Within r2SCAN, Nb$_2$CSn MAX phase is found to have a minimum optical phonon frequency ω$_{min}$ at the Γ point (imaginary modes negative) of 75.96 cm^-1.
Within PBEsol, tetragonal YBaCuMnO$_5$ [#99] is found to have a magnetic moment per atom of 0.41 μ_B/atom.
orthorhombic BaSrF$_2$Cl$_2$ [#74] (+1.5% [001] uniaxial strain, lateral dimensions fixed) was studied in r2SCAN, where its average nearest-neighbor distance ⟨d$_{NN}$⟩ equals 2.758 angstrom, its shortest Cl–neighbor distance in the first coordination shell equals 3.187 angstrom and its d$_{max}$ from Cl to its first coordination shell equals 3.690 angstrom.
Within r2SCAN, moganite (SiO$_2$) is found to have a shortest Si–neighbor distance in the first coordination shell of 1.611 angstrom and a d$_{max}$ from Si to its first coordination shell of 1.622 angstrom.
A two-dimensional (2D) nanosheet of BN (+3% in-plane biaxial strain) was studied in LDA (remark: without LO-TO splitting), where its highest Γ-point phonon frequency equals 1234 cm^-1.
tetragonal ordered Cd$_{0.6}$Hg$_{0.4}$Se [#119] (-2.4% isotropic strain within the (110) plane) was studied in Stillinger-Weber (force field), where its strain energy E$_s$ equals 8.502 meV atom⁻¹ and its mean in-plane stress σ$_∥$ (positive = tensile) equals -2.083 GPa.
rhombohedral ordered Ge$_{0.2}$Si$_{0.8}$C [#160] (P = 1 GPa) was studied in rev-vdW-DF2, where its lattice parameter along the a axis equals 2.936 angstrom, its c lattice constant equals 46.80 angstrom, its volumetric mass density equals 3.494 g/cm³, its average nearest-neighbor distance ⟨d$_{NN}$⟩ equals 1.782 angstrom, its shortest Si–neighbor distance in the first coordination shell equals 1.814 angstrom and its d$_{max}$ from Si to its first coordination shell equals 2.391 angstrom.
monoclinic FePdB [#8] was studied in MACE-MPA-0 (machine-learned potential), where its formation energy per atom equals -0.08 eV per atom.
monoclinic SnPtCo$_2$O$_4$ [#12] (-0.8% isotropic strain within the (001) plane) was studied in PET-OMAD-S (machine-learned potential), where its strain energy E$_s$ equals 1.601 meV atom⁻¹ and its mean in-plane stress σ$_∥$ (positive = tensile) equals -2.984 GPa.
rhombohedral CuAlAsBr [#160] was studied in PBE+D3(BJ), where its formation energy per atom equals -0.07 eV per atom.
Hf3ZrO8 [P-42m] was studied in PBEsol, where its minimum optical phonon frequency ω$_{min}$ at the Γ point (imaginary modes negative) equals 82.98 cm^-1, its ε$_∞$ (isotropic average) equals 5.251, its directionally averaged long-wavelength refractive index equals 2.292 and its refractive index difference n$_e$ − n$_o$ equals -0.109.
Within PBEsol, rock-salt AlN (P = 1.5 GPa) is found to have a lattice parameter along the a axis of 4.037 angstrom, a volumetric mass density of 4.137 g/cm³, an average nearest-neighbor distance ⟨d$_{NN}$⟩ of 2.019 angstrom, a shortest N–neighbor distance in the first coordination shell of 2.019 angstrom, a d$_{max}$ from N to its first coordination shell of 2.019 angstrom and a volumetric strain of -0.558 %. In experiments on AlN (point group 6mm, P63mc) at ambient pressure, the density is 3.26 g/cm³. In experiments on AlN (rock-salt (B1), Fm-3m) at ambient pressure, a = 4.045 Å (X-ray powder diffraction).